Computed values

1. tetragonal Fe2BiO (I41/amd): r²SCAN mean ε2 of the transitions between bands from 800 to 2500 nm 33.5, mean absorption of a small sphere in water from 700 to 1350 nm 4.4 μm² per μm³, mean absorption of a small sphere in water from 400 to 700 nm 14.3 μm² per μm³
2. Mg3TeO6 (R-3), temperature: 300: Boltzmann equation in PET-MAD, on a structure that the potential relaxed and DFT didn't mean lattice thermal conductivity at 300 K by the Boltzmann equation in a learned potential 7.98 W/(m K), lattice thermal conductivity in its best direction at 300 K by the Boltzmann equation in a learned potential 8.23 W/(m K), lattice thermal conductivity in its worst direction at 300 K by the Boltzmann equation in a learned potential 7.49 W/(m K), ratio of the best direction's lattice thermal conductivity to the worst's at 300 K by the Boltzmann equation in a learned potential 1.10, mean lattice thermal conductivity with one isotope of each element at 300 K by the Boltzmann equation in a learned potential 8.08 W/(m K), mean width of the phonons, as a share of their frequency, at 300 K by the Boltzmann equation in a learned potential 1.68 %
3. rhombohedral ZnGaSbTe (R3m): HSE06 calculated band gap 1.17 eV
4. Cd2Si3Se6S2 (P2), bands: hse06, direction: fastest, kelvin: 300, field: 100, length: 50: ensemble Monte Carlo (on r2SCAN's valleys corrected by HSE06) maximum drift velocity of electrons 1.07 10⁷ cm/s, field at which electrons reach 90% of their maximum velocity 95 kV/cm, field at the electrons' peak velocity 150 kV/cm, fall of the electrons' velocity between the field of its maximum and twice that field 21 %, drift velocity of electrons at 100 kV/cm 0.98 10⁷ cm/s, mean energy of electrons at 100 kV/cm 0.107 eV